At the r2SCAN meta-GGA level, an In atom (bonded to 5 O; 3.81 Å from the defect) at an O vacancy (charge +2; the missing O was bonded to 3 In and 1 Ga; nearest metals In at 2.4 Å, In at 2.6 Å, Ga at 2.7 Å, In at 3.0 Å and Zn at 3.6 Å) in low-density amorphous InGaZnO4 (4.75 g/cm³) (remark: not checked against measurements; a learned potential made the glass; the structure isn't a minimum in HSE06; includes a lasting rearrangement of the glass; without the cell's charged background, about 0.2 eV higher per unit of positive charge; with the core hole its sign may differ) shows an initial-state indium 1s core-electron binding energy minus its mean value in the film without defects of 0.38 eV and an initial-state In 1s core-level binding energy shift relative to the same atom in the defect-free structure of 0.37 eV. At the PBEsol ΔSCF on r2SCAN+rVV10 geometries level, a Cl atom (bonded to Mo, and to Ru of the surface; one of 2 alike) of intact adsorbed MoO2Cl2 on Ru(0001)-p(2×2)-O (θ = 1/4, hcp sites) (areal coverage of 0.99 per square nanometer) (remark: its lab check passed, but had no case like this; at best metastable, as a reacted form is lower) shows a Cl 2p3/2 core-level binding energy relative to E_F (calibrated against one experimental peak) of 198.44 eV. According to HSE06 ΔSCF on r2SCAN+rVV10 geometries, an O atom (bonded to C and Ti; one of 3 alike) of intact adsorbed Ti(OMe)4 on a-SiO2 (4.1 OH/nm²) (areal coverage of 0.69 per square nanometer) (remark: not checked against measurements; one small patch, and a learned potential made the glass; the surface is metastable, as it has a lower form) has a core-level O 1s binding-energy shift (relative to O bonded to C and Ti in gaseous Ti(OMe)4) of 0.26 eV. At the scalar-relativistic PBE0 level, an isolated pair of neutral Y and Sb atoms (lowest electronic state found, head-on collision, by centre-of-mass energy) (remark: not checked against measurements) shows a minimum internuclear distance at a collision energy of 1 eV of 2.105 angstrom, a minimum internuclear distance at a collision energy of 3 eV of 2.011 angstrom, a minimum internuclear distance at a collision energy of 10 eV of 1.809 angstrom, a minimum internuclear distance at a collision energy of 30 eV of 1.544 angstrom, a minimum internuclear distance at a collision energy of 100 eV of 1.228 angstrom and a minimum internuclear distance at a collision energy of 300 eV of 0.949 angstrom. According to BEEF-vdW on rescaled rev-vdW-DF2 geometries, Br substituting for one Rh atom at a depth of 1.8 Å in Rh(100) (Br does not stay on-site when relaxed) (remark: the same calculation in rev-vdW-DF2 missed its lab check on pure metals; metastable, as the impurity lies over 1 eV lower away from the site) has a reaction energy for substituting Br for Rh, consuming HBr(g) and yielding ½ H2(g) and Rh(s) of 2.55 eV and an E_seg (vs. equivalent site 3.7 Å deep, negative when this site is preferred) of -0.57 eV. According to harmonic transition-state theory on r2SCAN+rVV10//rev-vdW-DF2, the reaction CoH(tmeda)Cl* → Co(tmeda)Cl* + H* on Al/Co-terminated CoAl(110) (tmeda: tetramethylethylenediamine) (remark: the same calculation in rev-vdW-DF2 missed its lab check on barriers; the energy of spin polarization is rev-vdW-DF2's; may be too high, as its change with spin is borrowed; the slab's lower magnetic state isn't used) has a log₁₀(k_−1/s⁻¹), reverse step, per site with θ = 1 for each reacting adsorbate, T = 300 °C of 10.3. According to r2SCAN+rVV10, the band of the antisymmetric deformation of CH3 bonded to Si (4 modes per cell) at the reacting site after the step O-H* + SiMe2(NMe2)2 → O-SiMe2(NMe2)* + HNMe2 on hydroxylated monoclinic HfO2(-111), with 2.3 terminal OH and 2.3 bridging OH per nm² (1.3 nm² cell) (remark: such values missed their lab check in r2SCAN+rVV10; the product may have lower forms) has a harmonic vibrational frequency of the band's lowest mode of 1443 cm^-1 and a harmonic frequency ω of the band's highest-frequency mode of 1491 cm^-1. According to r2SCAN+rVV10, an F atom (bonded to B, and to Mo of the surface; one of 3 alike) of intact adsorbed BF3 on bare (110)-oriented molybdenum surface (areal coverage of 0.89 per square nanometer) has a F–B bond length of 1.41 angstrom, an adsorbate–surface F–Mo bond length of 2.33 angstrom and a height z (z = 0 at the top heavy atom of the adsorbate-free surface) of 2.4 angstrom. At the B2GP-PLYP-D3(BJ)//ωB97X-D3(BJ) level, gaseous MoMeF3⁻ (quartet, anion of: trifluoro(methyl)molybdenum) shows a ΔE_elec (doublet − quartet) of 0.36 eV. At the r2SCAN meta-GGA level, one Ar atom captured by the Al monovacancy in cubic scandium trialuminide (Al3Sc) [Pm-3m, #221] (Ar adjacent to 4 Sc and 8 Al) (remark: not checked against measurements; the small cell strains the interstitial, raising its energy) shows an interstitial Ar–vacancy binding energy without zero-point correction (positive = attractive) of 3.69 eV and an E_b of interstitial Ar to the vacancy (with ZPE, E_b > 0 for attraction) of 3.69 eV. At the B2GP-PLYP-D3(BJ)//ωB97X-D3(BJ) level, gaseous SnBr2I (name: dibromoiodotin) (remark: not checked against measurements; probably a little low, as the bonds to iodine come out too short) shows a vertical first electron affinity of 3.24 eV and an anion VDE of 4.24 eV. According to HSE06 on r2SCAN geometries, an O atom (bonded to 1 In and 3 Zn; 3.38 Å from the defect) at an O vacancy holding one H (charge -1; as H on metal; the missing O was bonded to 1 In and 2 Ga; nearest metals Zn at 1.7 Å, In at 1.8 Å, In at 2.3 Å, In at 2.4 Å and Ga at 3.5 Å) in amorphous In-Ga-Zn oxide (In:Ga:Zn = 4:1:1) (remark: such values missed their lab check; a learned potential made the glass; metals trap two of the electrons, and in HSE06 such forms are almost never as stable as charge +1) has a ¹⁷O quadrupolar coupling constant C_Q of 1.26 MHz. At the RPA@PBEsol//r2SCAN+rVV10 level, acetylacetone (enol) adsorbed on bare Si(100), with buckled dimers (p(2×2)) (coverage 0.85 per nm², intact) (remark: the same calculation in CCSD(T)-corrected RPA+rSE missed its lab check; at best metastable, as a reacted form is lower in r2SCAN+rVV10) shows an electronic adsorption energy ΔE_ads, exothermic negative of -2.52 eV. At the RPBE//r2SCAN+rVV10 level, the reaction O-H* + Ta(NMe2)5 → O-Ta(NMe2)4* + HNMe2 (first ligand exchange) on hydroxylated α-Al2O3(0001) surface (15.3 bridging OH nm⁻²) (cell cross-section 1.37 nm² parallel to the surface) (remark: r2SCAN+rVV10 missed its lab check on barriers; includes a rearrangement after desorption) shows an overall activation energy, largest rise from any state to a later one, with desorption included of 3.13 eV. At the transition-state theory on rev-vdW-DF2//r2SCAN+rVV10 level, methoxo(methyl)bis(methylcyclopentadienyl)hafnium adsorbed on a full inhibitor layer of butanethiol (bound by BuSH → C4H9S* + ½ H2; 6.1 per nm²) on bare Cu(111) (1.48 nm² cell, gas at 10 Pa) (remark: not checked against measurements; with estimated vibrations) shows a log10(θ) at adsorption-desorption equilibrium for the intact molecule, 250 °C, reactions ignored of -10.9. At the DFT-LDA level, wz-GaN with a cation-site Y concentration of 16.7% ((0001) film, -1% biaxial strain, one Ga40Y8N48 SQS) (remark: not checked against measurements) shows a thickness-mode electromechanical coupling coefficient kt² of 4.0 %.